Simulation summary

TASK gives the hydrogen interstitial (H_i) in the vicinity of the SiO2–4H-SiC(1-100) interface (1.8 Å into the 4H-SiC from interface 2, bonded to 1 Si at charge +1, bonded to 1 Si at charge -1) (remark: one site in one model; includes a wider rearrangement of the stack; involves a charge that breaks a bond of the interface's own; the defect moves or rebonds away from this site; the same calculation in HSE06 missed its lab check) a Fermi level above the 4H-SiC VBM at which charge states +1 and 0 have equal formation energy of 0.15 eV and a Fermi level above the 4H-SiC VBM at which charge states 0 and -1 have equal formation energy of 1.65 eV.

r2SCAN meta-GGA predicts that a C dangling bond (backed by three Si) with added F near the interface of Al2O3 on 4H-SiC(0001) (1.0 Å into the 4H-SiC from interface 2, the C face, (000-1), of 4H-SiC against Al2O3) (remark: one site in one model; a lower structure may be missing; the passivant doesn't stay bonded at the defect; the defect moves or rebonds away from this site; its depth differs with its charge; the same calculation in HSE06 missed its lab check) has a Fermi level above the 4H-SiC VBM at which charge states 0 and -1 have equal formation energy of 0.32 eV.